Computed values

Compound; Symmetry; System; Functional; Remark; Result
Al(CH3)2Cl* dissociation to Al(CH3)Cl* and CH3* on Al–Ir-terminated IrAl(110) with an adlayer of 3.9 Al atoms nm⁻²; -; 1.02 nm² cell; harmonic transition-state theory on optB88-vdW//rev-vdW-DF2; "the same calculation in rev-vdW-DF2 missed its lab check on clean surfaces' barriers; it may split as it lands; the saddle is mainly another motion than the bond's breaking; may be too fast, as any rise to the separated fragments isn't counted; further bonds break past the saddle"; "log10 of the forward rate constant in s⁻¹ at 200 °C 5.6; log10 of the forward rate constant in s⁻¹ at 300 °C 6.8; log10 of the forward rate constant in s⁻¹ at 400 °C 7.6"
reaction [Y(H2O)8]³⁺ + C2H4O7P2⁴⁻ = [Y(C2H4O7P2)(H2O)4]⁻ + 4 H2O in water; -; ligand, in any protonation state: 1-hydroxyethane-1,1-diphosphonate; LC-ωPBE-D3(BJ)/SMD//B3LYP-D4 with no outer waters; "the same calculation in ωB97M-V/SMD missed its lab check; the method's mean absolute error on like measurements is 10.4 log units"; log10 of the stability constant at 25 °C 37.0
(0001) surface of ruthenium with every fcc hollow occupied by one hydrogen atom; -; "C atom (in C16H40N4Ta, which has no bond to the surface; bonded to 3 H and C; one of 9 alike) of reacted Ta(NtBu)(NEt2)3 (turned into C16H40N4Ta (with H from the slab, with no bond to the surface)), coverage 0.63 per nm²"; r2SCAN+rVV10; other products may be lower; "bond length d(C-H) 1.09 Å; C-C bond distance 1.51 Å; height h above the top non-H atom of the adsorbate-free slab 3.9 Å"
Ruddlesden-Popper Ca5Sn4O13; -; stress-free, space group Cmc21, the ideal Ruddlesden-Popper cell's axes a ≤ b, single domain at 0 K and fixed strain; DFT-LDA; not checked against measurements; "static εr (E ∥ a) 14.1; static dielectric constant along b 14.1; c-axis static κ 17.5"
ZrO2, orthorhombic Pbca, antipolar, V_O site fraction 3.12%, uncompensated; -; clamped to the polar phase's (001) plane at 0% biaxial strain, in its own lowest orientation, Zr32O62 cell; r2SCAN meta-GGA; not checked against measurements; "shortest edge length of the pseudo-cubic unit cell 5.044 Å; intermediate axis length of the pseudocubic unit cell 5.074 Å; largest pseudocubic lattice parameter 5.282 Å"
4H-SiC; -; gallium-gallium pair (Ga_Si–Ga_Si), in its lowest form at each charge; DD-r2SCAN; "the spin is unsure; not checked against measurements"; "algebraically smallest eigenvalue of Pij, the elastic dipole tensor, in the 0 charge state (positive if the crystal expands) -1.1 eV; middle principal value of the elastic dipole tensor Pij at q = 0 (positive = expands the crystal) 18.4 eV; largest principal value of the elastic dipole tensor in charge state 0 (positive for lattice expansion) 18.9 eV"
zinc-blende AlAs; F-43m; O on As's site, charge -1, Cs symmetry, local vibrational mode: the 6th highest of 8, in a phonon gap; r2SCAN meta-GGA; its lab check passed, but had no case like this; Δω_harm (¹⁶O → ¹⁸O at the defect O) -6.8 cm⁻¹
polar o-HfO2 with 6.25% of the cations replaced by Nd and 1.56% of the O sites left vacant as compensation; -; clamped to the polar phase's (001) plane at -2% biaxial strain, in its own lowest orientation, one quasi-random Hf30Nd2O63 cell; r2SCAN meta-GGA; not checked against measurements; "shortest edge length of the pseudo-cubic unit cell 4.953 Å; intermediate axis length of the pseudocubic unit cell 5.169 Å; largest pseudocubic lattice parameter 5.295 Å"
OH surface species on a NiAl(100) slab with aluminum termination; -; -; optB88-vdW//rev-vdW-DF2; the same calculation in rev-vdW-DF2 missed its lab check; ΔEf [H2O(g)/H2(g) reference] -1.99 eV
isolated Ag atom on a MoS2 monolayer under 3% in-plane biaxial tensile strain; -; -; rev-vdW-DF2; the same calculation in r2SCAN+rVV10 missed its lab check on barriers; adatom migration barrier for hopping in the most favourable direction 0.061 eV
β-Si3N4(0001) surface with 6.0 NH2/nm² and 6.0 NH/nm²; -; "reaction N-Ti(NH2)(NMe2)2* + NH3 → N-Ti(NH2)2(NMe2)* + HNMe2 (co-reactant's ligand exchange; following N-H* + Ti(NMe2)4 → N-Ti(NMe2)3* + HNMe2 and then N-Ti(NMe2)3* + NH3 → N-Ti(NH2)(NMe2)2* + HNMe2; the grafted Ti is bonded to one NH of the surface), 1.50 nm² cell"; r2SCAN+rVV10; charges from the smooth valence density; "Bader charge QB (reacting Ti, TS) 2.13 e; Bader charge QB (reacting H, TS) 0.50 e"
amorphous oxide of In and Ga in the atomic ratio 2:1; -; "O atom (bonded to 4 In; to 3 In without the defect; 3.92 Å from the defect) at an O vacancy (charge +2; the missing O was bonded to 3 In and 1 Ga; nearest metals Ga at 1.8 Å, In at 2.1 Å, In at 2.1 Å, In at 2.6 Å and Ga at 3.8 Å)"; LAK on r2SCAN geometries; "such values missed their lab check; a learned potential made the glass; includes a lasting rearrangement of the glass"; ¹⁷O quadrupolar coupling constant C_Q 2.80 MHz
amorphous La2O3 on amorphous HfO2; -; "O atom (bonded to 3 La at 2.26 to 2.37 Å; 3.8 Å from the defect's centre; 6.2 Å into the amorphous La2O3 from the interface) at an O vacancy (charge +1; spin moment 1 μB; 3.5 Å into the amorphous La2O3 from the interface) in a stack"; PBEsol ΔSCF on HSE06 geometries; "atoms' shifts narrowly missed their lab check; one small model of the interface"; "initial-state part of the defect-induced O 1s BE shift (same atom, with vs. without the defect) 0.05 eV; final-state contribution to the O 1s core-level shift relative to the same atom without the defect -0.04 eV"
Cl-terminated Ge(001)-(2×1); -; reaction SiH2(g) + Cl* → SiH2Cl* (insertion in a surface bond) at a surface Ge atom, 2.56 nm² cell; r2SCAN+rVV10; "not checked against measurements; a barrierless path may exist; a lower path may exist; other bonds change too"; "Ea from the start of the path 1.20 eV; backward reaction barrier 2.38 eV"
single Al adatom on hydroxylated monoclinic HfO2(-111), with 2.3 terminal OH and 2.3 bridging OH per nm²; -; unreacted with the surface; DFT (PBEsol); the same calculation in r2SCAN+rVV10 missed its lab check; adatom adsorption energy vs. free atom, sign chosen so that positive means bound 2.31 eV
ZrSiO4; I41/amd; interstitial As, in the growth that favours it most, with chemical potentials relative to the elements of 0 eV for As; r2SCAN with HSE06 band edges; "a lower state may be missing; an unsure finite-size correction; not checked against measurements"; "formation energy (charge +5, Fermi level at VBM) -6.34 eV; formation energy (charge +4, Fermi level at VBM) -4.31 eV; formation energy (charge -5, Fermi level at VBM) 35.93 eV"
amorphous oxide of Ga and Zn in the atomic ratio 2:1; -; O atom (bonded to 2 Ga and 1 Zn at 1.81 to 1.99 Å), defect-free, quenched sample 5; r2SCAN meta-GGA; "such values missed their lab check; a learned potential made the glass"; "¹⁷O quadrupolar coupling constant C_Q 5.29 MHz; quadrupolar asymmetry parameter ηQ 0.32"
the gas-phase ion-pair formation e⁻ + W(vtms)(CO)4 → W(CO)4⁻ + SiMe3(vinyl)⁺ + e⁻; -; vtms: vinyltrimethylsilane; PBE0-D3(BJ)//ωB97X-D3(BJ); not checked against measurements; reaction threshold energy from thermochemistry at 0 K 8.97 eV
inward B diffusion at stepped Ir(211); -; 1.4 B atoms/nm², from its most stable site up to 2.15 Å deep to that 2.15 to 4.3 Å deep; rev-vdW-DF2 + harmonic transition-state theory; not checked against measurements; "decimal logarithm of the rate constant k in reciprocal seconds at 200 °C -13.4; decimal logarithm of the rate constant k in reciprocal seconds at 300 °C -8.8; decimal logarithm of the rate constant k in reciprocal seconds at 400 °C -5.5"
amorphous In-Ga-Zn oxide (In:Ga:Zn = 2:1:3); -; "Zn atom (bonded to 4 O; 2.93 Å from the defect) at an O vacancy holding one H (charge +1; as H on metal; the missing O was bonded to 4 In; nearest metals In at 2.1 Å, In at 2.2 Å, In at 2.4 Å, In at 2.7 Å and Zn at 3.0 Å)"; r2SCAN meta-GGA; "such values missed their lab check; a learned potential made the glass"; "⁶⁷Zn quadrupolar coupling constant C_Q 21.9 MHz; quadrupolar asymmetry parameter ηQ 0.34"
C vacancy (V_C) near the SiO2/4H-SiC(11-20) interface; -; 2.3 Å into the 4H-SiC from interface 1, at a site bonded to 4 Si; TASK; "one site in one model; one charge is only metastable; the carrier is trapped on other atoms nearby; involves a charge that breaks a bond of the interface's own; the same calculation in HSE06 missed its lab check"; +2/+1 trap level above the valence band edge of 4H-SiC -0.36 eV
gaseous MnCp(CO)(OH2)⁺; -; sextet, cation of: aqua(carbonyl)(cyclopentadienyl)manganese; ωB97X-D3(BJ); -; "integrated spin density on the CO ligand (Hirshfeld partitioning) 0.09; Hirshfeld spin population on the H2O ligand 0.07"
hydroxylated MgO(111) surface with 13.1 bridging OH groups per nm²; -; "surface O atom (bonded to H and 3 Mg, and to Zr of the adsorbate; donating an H bond to Cl; 0.2 Å above the adsorbate-free surface's top heavy atom; one of 3 alike) beside intact adsorbed ZrCl4, coverage 1.09 per nm²"; r2SCAN+rVV10; -; "bond length d(O-H) 0.97 Å; d_min(O–Mg) 2.07 Å; O-Mg bond length (max) 2.29 Å; O(surface)-Zr(adsorbate) bond distance 2.30 Å; H···Cl distance as donor D in D–H···Cl 2.21 Å"
pristine Mo(110) after an uptake of 4.8 N atoms nm⁻²; -; recoil ejection of N from the surface, kick along the outward normal to the N atom, which has 3 N-Mo bonds to the surface and is outermost, 0.84 nm² cell at 0 K, one trajectory after a recoil of 7.613 eV; r2SCAN molecular dynamics; -; "force on nitrogen directed back towards the surface at 5.48 fs 5.97 eV/Å; force on nitrogen directed back towards the surface at 12.61 fs 5.98 eV/Å; force on nitrogen directed back towards the surface at 23.8 fs 1.56 eV/Å; force on nitrogen directed back towards the surface at 39.74 fs 0.64 eV/Å; force on nitrogen directed back towards the surface at 59.39 fs 0.28 eV/Å"